First-principles data

According to r2SCAN+rVV10 shifted to the HSE06 gap, C12H10N2O5 in P-1 has a direct absorption onset at α = 1 μm⁻¹ of 3.30 eV, a computed E_onset − Eg of 0.01 eV, a direct absorption onset at α = 10 μm⁻¹ of 3.30 eV, a direct-transition absorption coefficient α(589 nm) of 0.00 per μm and an ideal solar cell efficiency for a 0.5 μm thick absorber with direct absorption only of 2.3 %.
According to r2SCAN, CuMgH3 in Ama2, orthorhombic has an effective hole mass parallel to b of 0.56 mₑ, a hole effective mass along c of 1.1 mₑ and a hole eff. mass (a direction) of 1.3 mₑ.